bixbyite indium oxide [No. 206], Mg at the In position neighboring Ge at the In position, charge +1, spin 1/2, on the In site with 6 O at a mean 2.18 Å and the In site with 6 O at a mean 2.19 Å, about C1 symmetry, nucleus: In with 6 O at 2.14 to 2.27 Å, 4.59 Å from the atom with the most spin / DFT-HSE06 (remark: a lower, rearranged state exists; the isotropic part lacks core polarization) / principal ¹¹⁵In hyperfine value (smallest in size): -56.3 MHz / principal ¹¹⁵In hyperfine value (middle in size): -67.0 MHz / principal ¹¹⁵In hyperfine value (largest in size): -67.6 MHz
ZB indium phosphide, In vacancy neighboring Si at the In position, charge -1, spin 1/2, about C1 symmetry, nucleus: In with 4 P at 2.54 to 2.61 Å, 2.55 Å from the atom with the most spin / DFT-HSE06 (remark: the isotropic part lacks core polarization) / principal ¹¹⁵In hyperfine value (smallest in size): -101 MHz / principal ¹¹⁵In hyperfine value (middle in size): -108 MHz / principal ¹¹⁵In hyperfine value (largest in size): -113 MHz
baddeleyite-type hafnium oxide, La at the Hf position neighboring In at the Hf position, charge -1, spin 1/2, about C1 symmetry, nucleus: In with 6 O at 2.08 to 2.26 Å, part of the defect, 2.69 Å from the atom with the most spin / DFT-HSE06 (remark: this charge is never the stable one; the isotropic part lacks core polarization) / principal ¹¹⁵In hyperfine value (smallest in size): -73.4 MHz / principal ¹¹⁵In hyperfine value (middle in size): -73.7 MHz / principal ¹¹⁵In hyperfine value (largest in size): -80.3 MHz